We ran r²SCAN on tetragonal Rh3Pt (I4/mmm) (remark: doubtful: it includes the strain energy of another functional's geometry) and found that its energy of formation is 0.0 eV/atom.